According to hybrid DFT (HSE06), CaLaCo₄ (space group F4̄3m) (remark: doubtful: the run may have ended in a false, metastable or unconverged electronic or spin state) has a density of states within about 0.4 eV of the Fermi level of 0.637 states/eV per atom, a spin polarisation near the Fermi level of -66.35 % and a largest spin moment on one atom of 1.563 μB.

According to r2SCAN+SOC, the Au_{Pt} defect (next to 11 Pt and 1 Ti) in TiPt₈ (space group I4/mmm) (6.25% Au doping) has a density of states within about 0.4 eV of the Fermi level of 0.790 states/eV per atom.

At the rVV10 level, VPt3S8 (space group P-3m1) shows a density of states within about 0.4 eV of the Fermi level of 0.307 states/eV per atom, a spin polarisation near the Fermi level of 65.94 % and a largest spin moment on one atom of 1.251 μB.

At the vdW-DF2 level, Mo substituting for Cr in Cr2B (space group I4/mcm) (1 in 16) shows a density of states within about 0.4 eV of the Fermi level of 0.898 states/eV per atom.

At the hybrid DFT (HSE06) level, the Cu_{Mg} defect (14-fold site) in Mg₈YZn₄ (space group I4/mmm) (1/32 substitution) shows a density of states within about 0.4 eV of the Fermi level of 0.293 states/eV per atom.

According to DFT (r2SCAN), Ru₃CuAl₄ (space group P4/mmm) has a density of states within about 0.4 eV of the Fermi level of 0.378 states/eV per atom.

At the vdW-DF3-opt1 level, VMo₇ (space group P4/mmm) shows a density of states within about 0.4 eV of the Fermi level of 0.587 states/eV per atom.

At the DFT (PBEsol) level, the Tl_{Al} defect (12-fold site) in Sr₃Al₁₁ (space group C2/m) (1/22 substitution) shows a density of states within about 0.4 eV of the Fermi level of 0.387 states/eV per atom.

At the DFT (r2SCAN) level, TaNb₂Mo₇W (space group Cm) shows a density of states within about 0.4 eV of the Fermi level of 0.491 states/eV per atom and an energy of mixing from TaNb2W8 and TaNb2Mo8 in the C2/m structure of -0.757 meV/atom.

According to v2-sregTM, the Zn_{In} defect in TiVInC (space group P3̄m1) (1/8 substitution) has a density of states within about 0.4 eV of the Fermi level of 0.514 states/eV per atom.

At the HISS level, a neutral Sn interstitial in PtNi2Sn4 (space group R-3m) (28-atom cell) shows a density of states within about 0.4 eV of the Fermi level of 0.265 states/eV per atom.

At the DFT (LDA) level, the Ba_{Sr} defect in SrRuIr₂Ga₄ (space group R3̄m) (1/4 substitution) shows a density of states within about 0.4 eV of the Fermi level of 0.437 states/eV per atom.

At the hybrid DFT (HSE06) level, the B_{C} defect in Y₆C₂PS₃ (space group C2/m) (1/6 substitution) shows a density of states within about 0.4 eV of the Fermi level of 0.124 states/eV per atom.

At the r2SCAN+SOC level, Ge substituting for Sn in BaAu2Sn (space group P63/mmc) (1 in 8) shows a density of states within about 0.4 eV of the Fermi level of 0.459 states/eV per atom.

According to DFT (r2SCAN), the Vac_{C}⁰ defect (site 6 of 8) in Zr₃Ta₅C₈ (space group Cm) (simulation box of 48 atoms) has a density of states within about 0.4 eV of the Fermi level of 0.255 states/eV per atom.

At the DFT (r2SCAN) level, Ru₂Co₄Cu (space group P3m1) shows a density of states within about 0.4 eV of the Fermi level of 0.846 states/eV per atom, a spin polarisation near the Fermi level of -40.28 % and a largest spin moment on one atom of 1.945 μB.

At the r2SCAN+SOC level, ZrTaSi (space group P6̄2m) shows a density of states within about 0.4 eV of the Fermi level of 0.653 states/eV per atom.

According to DFT (r2SCAN), the Br_{Se} defect (next to 2 Au and 1 Mn) in MnAuSe₄ (space group P2/m) (6.25% Br doping) has a density of states within about 0.4 eV of the Fermi level of 0.407 states/eV per atom, a spin polarisation near the Fermi level of -3.08 %, a net spin moment of the cell of 10.12 μB and a largest spin moment on one atom of 3.127 μB.

According to DFT (PBEsol), the Vac_{Ag}⁰ defect (site 2 of 3) in HfAg₃ (space group P4/nmm) (simulation box of 32 atoms) has a density of states within about 0.4 eV of the Fermi level of 0.356 states/eV per atom.

According to vdW-DF-cx, the Vac_{Mn}⁰ defect (next to 8 Al and 6 Mn) in Mn₃FeAl₄ (space group P4/mmm) (simulation box of 32 atoms) has a density of states within about 0.4 eV of the Fermi level of 0.876 states/eV per atom, a spin polarisation near the Fermi level of -41.71 %, a net spin moment of the cell of 22.95 μB and a largest spin moment on one atom of 2.160 μB.

At the EV93 level, La4PdZn (space group P4/mcc) shows a density of states within about 0.4 eV of the Fermi level of 1.316 states/eV per atom.

At the DFT (r2SCAN) level, TaW₂ (space group I4/mmm) shows a density of states within about 0.4 eV of the Fermi level of 0.427 states/eV per atom.

According to hybrid DFT (HSE06), LaPo (space group Fm-3m) (remark: doubtful: the k-mesh, or the interpolation on it, may be too coarse) has a density of states within about 0.4 eV of the Fermi level of 0.671 states/eV per atom.

At the vdW-DF-cx level, the Ge_{Ga}⁰ defect in Ca₅GaGe₂ (space group I4/mcm) (simulation box of 32 atoms) (remark: doubtful: the average over energy may be far from the value at the Fermi level itself, and can even change the other way) shows a density of states within about 0.4 eV of the Fermi level of 0.579 states/eV per atom.

According to HSE12s+SOC, W substituting for Nb (site 1 of 2) in NbSe2 (space group P63/mmc) (25% W) has a density of states within about 0.4 eV of the Fermi level of 0.481 states/eV per atom.

At the r2SCAN+SOC level, K₃ScTa₂O₉ (space group P3̄m1) shows a density of states within about 0.4 eV of the Fermi level of 0.563 states/eV per atom.

According to DFT (PBEsol), Cr₃Ir (space group Pm3̄n) has a density of states within about 0.4 eV of the Fermi level of 1.365 states/eV per atom.

At the r2SCAN+rVV10 level, the Cd_{Co} defect in CoNb₃S₆ (space group P6₃22) (1/4 substitution) shows a density of states within about 0.4 eV of the Fermi level of 0.372 states/eV per atom.

According to vdW-DF2, the Ag_{Sn}⁰ defect (site 2 of 3) in La₂Ag₃CuSn₄ (space group P4̄m2) (simulation box of 30 atoms) has a density of states within about 0.4 eV of the Fermi level of 0.430 states/eV per atom.

At the DFT (r2SCAN) level, the Cu_{Ta} defect (7-fold site) in Ta₃B₄ (space group Immm) (1/15 substitution) shows a density of states within about 0.4 eV of the Fermi level of 0.207 states/eV per atom.

At the DFT (r2SCAN) level, Y₂Cu₄Al₃Ga (space group Amm2) shows a density of states within about 0.4 eV of the Fermi level of 0.423 states/eV per atom.

At the r2SCAN+SOC level, the Vac_{Hf}⁰ defect (7-fold site) in Hf₅Sn₄ (space group P6₃/mcm) (simulation box of 36 atoms) shows a density of states within about 0.4 eV of the Fermi level of 0.569 states/eV per atom.